Simulation summary

Calculations on 1L Al₂SeTe₂ (α-In₂Se₃ prototype, bottom→top Se-Al-Te-Al-Te) (relaxation started from the polar configuration with the tetrahedral metal site below the octahedral one) with r²SCAN+rVV10 (remark: not checked against measurements; another form is lower than the polar one) yield a thickness between the outermost atomic planes of 6.68 Å, a height of the middle anion above the metals' mean of 0.408 Å, an out-of-plane 2D polarization (positive upward) of -12.40 pC/m and a vacuum-to-vacuum electrostatic potential step (top minus bottom) of -1.400 V.
Calculations on a CuInP₂S₆-type AgLaP₂S₆ monolayer (dipole-down state, relaxation started from a polar geometry) with r²SCAN+rVV10 (remark: not checked against measurements; another form is lower than the polar one) yield a thickness between the outermost atomic planes of 3.36 Å, an out-of-plane 2D polarization (positive upward) of -2.35 pC/m and a vacuum-to-vacuum electrostatic potential step (top minus bottom) of -0.266 V.
Calculations on an NbOI2-type monolayer of TaOFCl (F above, Cl below) (relaxed from a polar start) with r²SCAN+rVV10 (remark: not checked against measurements; it has no polar well) yield a thickness between the outermost atomic planes of 3.53 Å and a vacuum-to-vacuum electrostatic potential step (top minus bottom) of -1.079 V.
With r²SCAN+rVV10, we obtain for a CuInP₂S₆-type CuAlP₂Se₆ monolayer (relaxed from a polar starting point, upward polarization) (remark: not checked against measurements; another form is lower than the polar one) a thickness between the outermost atomic planes of 3.38 Å, an out-of-plane 2D polarization (positive upward) of 4.56 pC/m and a vacuum-to-vacuum electrostatic potential step (top minus bottom) of 0.515 V.